Calculated properties

When Ga3Rh5O12 (R3) (temperature: 300) is calculated with r2SCAN, the lattice thermal conductivity along the c axis at room temperature (BTE, r2SCAN) is 23.77 W/m·K.
When Tb2Fe3Al (P6_3/mmc) is calculated with r2SCAN, the bulk elastic modulus is 85 GPa.
When IrPt2 (P4/nmm) is calculated with r²SCAN+rVV10, the crystal density is 21.82 g/cm³, the cohesive energy is 6.60 eV/atom and the density of states at the Fermi level is 1.136 per eV per atom.
When Tb4Ga2O9 (P2_1/c) (temperature: 300) is calculated with Boltzmann equation in PET-OMat, on a structure that the potential relaxed and DFT didn't, the mean lattice thermal conductivity κL at room temperature (BTE, machine learning potential) is 1.43 W/m·K, the lattice thermal conductivity along the most conductive direction at room temperature from the Boltzmann transport equation with a machine-learned potential is 1.77 W/m·K, the Boltzmann-transport lattice thermal conductivity κl along the poorest-conducting direction at room temperature from a machine-learned force field is 1.24 W/m·K, the ratio of maximum to minimum directional lattice thermal conductivity at room temperature from the Boltzmann transport equation with a machine learning interatomic potential is 1.43, the directionally averaged lattice thermal conductivity κL of the isotopically pure crystal at room temperature from the phonon BTE with an ML potential is 1.43 W/m·K and the phonon ⟨Γ/ω⟩ at room temperature (MLIP, BTE) is 4.00 %.
When Nb3TeBr3Cl4 (P3m1) is calculated with r²SCAN+D4, the bulk elastic modulus is 23 GPa.
When a (10-14)-oriented surface of CaSi(BO3)2 (R-3) is calculated with r2SCAN, the ionization potential is 6.97 eV.
When V3MoN4 (Fmm2) is calculated with r2SCAN, the V/N is 8.9 Å3/atom.
When TiV3C4 (R-3m) is calculated with r2SCAN, the bulk elastic modulus is 307 GPa.